Formula & Space group & System & Theory & Remark & Result & experimental value \\
\hline
FePd & I41/amd, #141 & -0.5% biaxial strain in the (001) plane & HSE06 & - & density of states within about 0.2 eV of the Fermi level 0.691 states/eV per atom; spin polarisation near the Fermi level -67.05 %; largest spin moment on one atom 3.524 μB; energy relative to the unstrained cell 0.552 meV/atom; mean in-plane stress, positive in tension -0.723 GPa & unstrained FePd (CuAu type, P4/mmm): ordered moment = 2.9 μB (for Fe, ordered state) \\
TaNbCo3Ni & R3m, #160 & - & HSE06 & - & density of states within about 0.2 eV of the Fermi level 0.614 states/eV per atom & - \\
LiO8 & Cm, #8 & at 3 GPa & HSE06 & doubtful: it relaxed to a cell whose proportions differ from the given one's by over 8% & density of states within about 0.2 eV of the Fermi level 0.147 states/eV per atom & - \\
CaZnAsN & P4/nmm, #129 & - & PBEsol & - & density of states within about 0.2 eV of the Fermi level 0.232 states/eV per atom & - \\
IrAgCu3 & Cm, #8 & +3.6% biaxial strain in the (001) plane, other dimensions held & r2SCAN+rVV10 & - & density of states within about 0.2 eV of the Fermi level 0.576 states/eV per atom & - \\
PbGe & Pmm2, #25 & - & HSE06 & - & density of states within about 0.2 eV of the Fermi level 0.134 states/eV per atom & - \\
Y2HfIn3 & P4/mmm & - & HSE06 & - & density of states within about 0.2 eV of the Fermi level 0.678 states/eV per atom & - \\
TaTiC & Pmmn, #59 & on the lattice of ZrTiC & PBEsol & - & density of states within about 0.2 eV of the Fermi level 0.616 states/eV per atom; Drude plasma energy (mean over directions) 3.698 eV; resistivity times mean free path, ρλ (mean over directions) 13.39 10⁻¹⁶ Ω m² & - \\
ZnRh2 & Fd-3m, #227 & - & OFR2 & - & density of states within about 0.2 eV of the Fermi level 1.097 states/eV per atom & - \\
WSi3C4 & Amm2, #38 & -1.5% biaxial strain in the (001) plane & PBEsol & - & density of states within about 0.2 eV of the Fermi level 0.356 states/eV per atom; energy relative to the unstrained cell 4.399 meV/atom; mean in-plane stress, positive in tension -4.567 GPa & - \\
ordered Sc2P0.5As0.5Bi & P2/m, #10 & at 1.5 GPa & HSEsol+SOC & - & density of states within about 0.2 eV of the Fermi level 0.191 states/eV per atom & - \\
SrCo2Ge2 & I4/mmm, #139 & on the lattice of SrRu2Ge2 & LAK & doubtful: the cell isn't fully relaxed & density of states within about 0.2 eV of the Fermi level 0.650 states/eV per atom; spin polarisation near the Fermi level -38.73 %; largest spin moment on one atom 1.829 μB & - \\
CaZr2Pt2 & I4/mmm, #139 & - & MS-B86bl & - & density of states within about 0.2 eV of the Fermi level 0.477 states/eV per atom & - \\
Ti2MoAl5 & I4/mmm & - & r²SCAN & - & density of states within about 0.2 eV of the Fermi level 0.581 states/eV per atom & - \\
NbMoAs2 & P3m1, #156 & - & HSE12s & - & density of states within about 0.2 eV of the Fermi level 0.416 states/eV per atom & - \\
MoSi2-type Ti2Pd & I4/mmm & -0.75% uniaxial strain along [100] & r²SCAN & - & density of states within about 0.2 eV of the Fermi level 0.589 states/eV per atom; mean Fermi velocity 4.403 10⁵ m/s; energy relative to the unstrained cell 0.471 meV/atom; uniaxial stress, positive in tension -1.193 GPa & - \\